DFT results

We ran DFT (r2SCAN) on Li₃MnV₂S₆ in C2/m, monoclinic and found that its magnetisation is 0.48 T and its spin polarisation at Fermi level is 100 %.
When La3Ag2Zn2Si4 in Immm is calculated with DFT (r2SCAN), the volume is 21.3 Å³ per atom.
We ran DFT (r2SCAN) on Y₆BiS₄ in Cmcm, orthorhombic and found that its width of hyperbolic range is 0.00 eV and its mean interband ε2 from 800 to 2500 nm is 36.
When Cs₂C₃HO₃N₃·2H₂O in Imm2, orthorhombic is calculated with DFT (r2SCAN), the mean Bader basin volume (Cs) is 36.3 Å³, the mean Bader basin volume (C) is 4.8 Å³, the mean Bader basin volume (O) is 18.8 Å³, the mean Bader basin volume (N) is 16.2 Å³ and the mean Bader basin volume (H) is 2.0 Å³.